Relaxed structures from a DFT study of a free-standing 2.99 nm thick (0001) film of Ru (P63/mmc); 14 atomic layers, with 7.9 F atoms/nm² adsorbed in an ordered layer on the top face

They can include metastable forms, forms that only their symmetry keeps from distorting, and reference structures, such as a clean host or a free molecule. Many lattices were held, and may come from another functional.

A film (1 F and 28 Ru atoms), relaxed in PBEsol:
29
Lattice="4.063 2.3457 0 -1.3543 2.3458 0 0 0 42.7" pbc="T T F"
Ru 0 1.579 7.669
Ru 2.709 1.579 7.669
Ru 1.353 0.796 9.701
Ru 2.707 3.142 9.701
Ru -0.002 1.578 11.822
Ru 2.707 1.578 11.823
Ru 1.35 0.794 13.951
Ru 2.705 3.14 13.951
Ru -0.003 1.577 16.067
Ru 2.706 1.577 16.068
Ru 1.349 0.794 18.18
Ru 2.704 3.139 18.178
Ru -0.002 1.578 20.296
Ru 2.707 1.577 20.297
Ru 1.35 0.795 22.414
Ru 2.705 3.14 22.413
Ru 0.001 1.58 24.531
Ru 2.709 1.579 24.532
Ru 1.353 0.797 26.648
Ru 2.708 3.143 26.642
Ru -0.001 1.58 28.752
Ru 2.71 1.581 28.754
Ru 1.359 0.801 30.888
Ru 2.7 3.139 30.883
Ru 0 1.58 32.995
Ru 2.704 1.568 33.038
Ru 1.283 0.769 35.028
Ru 2.735 3.131 35.03
F 0.125 0.324 36.695

A film (1 F and 28 Ru atoms), relaxed in PBEsol:
29
Lattice="4.063 2.3457 0 -1.3543 2.3458 0 0 0 42.7" pbc="T T F"
Ru 0.004 1.569 7.665
Ru 2.71 1.572 7.664
Ru 1.357 0.786 9.697
Ru 2.711 3.134 9.696
Ru 0.004 1.568 11.818
Ru 2.712 1.569 11.817
Ru 0.004 3.129 13.944
Ru 2.712 3.129 13.945
Ru 0.008 1.564 16.061
Ru 1.363 3.911 16.059
Ru 0.009 3.126 18.171
Ru 2.717 3.125 18.172
Ru 0.013 1.561 20.289
Ru 1.368 3.907 20.288
Ru 0.013 3.121 22.405
Ru 2.722 3.121 22.406
Ru 0.019 1.557 24.525
Ru 1.375 3.903 24.525
Ru 0.022 3.118 26.635
Ru 2.73 3.116 26.64
Ru 0.026 1.552 28.747
Ru 1.378 3.895 28.745
Ru 0.018 3.11 30.875
Ru 2.742 3.116 30.881
Ru 0.013 1.555 33.027
Ru 1.384 3.894 32.986
Ru 1.383 0.81 35.022
Ru 2.684 3.058 35.021
F 1.83 2.183 36.699

A film (1 F and 28 Ru atoms), relaxed in PBEsol:
29
Lattice="4.063 2.3457 0 -1.3543 2.3458 0 0 0 42.7" pbc="T T F"
Ru -0.001 1.578 7.676
Ru 2.709 1.578 7.676
Ru 1.353 0.796 9.708
Ru 2.708 3.142 9.708
Ru 0 1.578 11.829
Ru 2.709 1.578 11.83
Ru 1.354 0.796 13.958
Ru 2.708 3.142 13.957
Ru 0.003 1.58 16.075
Ru 2.712 1.58 16.075
Ru 1.357 0.798 18.187
Ru 2.711 3.143 18.186
Ru 0.007 1.583 20.303
Ru 2.716 1.583 20.306
Ru 1.362 0.801 22.422
Ru 2.717 3.147 22.421
Ru 0.017 1.588 24.541
Ru 2.725 1.588 24.542
Ru 1.372 0.807 26.658
Ru 2.727 3.153 26.652
Ru 0.021 1.59 28.762
Ru 2.732 1.592 28.765
Ru 1.384 0.813 30.897
Ru 2.725 3.151 30.893
Ru 0.026 1.594 33.005
Ru 2.727 1.589 33.05
Ru 1.315 0.774 35.038
Ru 2.749 3.165 35.042
F 0.223 0.143 36.695

A film (1 F and 28 Ru atoms), relaxed in r2SCAN:
29
Lattice="4.063 2.3457 0 -1.3543 2.3458 0 0 0 42.7" pbc="T T F"
Ru 0.001 1.579 7.554
Ru 2.713 1.581 7.554
Ru 1.359 0.799 9.604
Ru 2.713 3.145 9.603
Ru 0.005 1.581 11.741
Ru 2.713 1.581 11.743
Ru 1.362 0.801 13.891
Ru 2.717 3.147 13.889
Ru 0.006 1.582 16.023
Ru 2.715 1.582 16.025
Ru 1.363 0.802 18.156
Ru 2.718 3.148 18.154
Ru 0.008 1.583 20.289
Ru 2.717 1.583 20.292
Ru 1.367 0.804 22.428
Ru 2.721 3.149 22.426
Ru 0.013 1.586 24.562
Ru 2.722 1.586 24.566
Ru 1.372 0.806 26.701
Ru 2.728 3.153 26.694
Ru 0.016 1.587 28.82
Ru 2.727 1.589 28.824
Ru 1.379 0.811 30.978
Ru 2.721 3.149 30.97
Ru 0.018 1.589 33.104
Ru 2.722 1.586 33.147
Ru 1.312 0.772 35.151
Ru 2.739 3.16 35.156
F 0.199 0.13 36.812
